Calculated properties

| crystal | system | theory | e²qQ/h for ²⁵Mg [MHz] | net spin within the atom's Voronoi cell [electrons] |
|---|---|---|---|---|
| rocksalt MgO | Tc(Mg) center, charge +2, spin 3/2, about Oh symmetry, nucleus: Mg with 6 O at 2.05 to 2.15 Å, 3.04 Å from the atom with the most spin, mean of 12 alike | PBEsol on HSE06 geometries | -2.07 | 0.004 |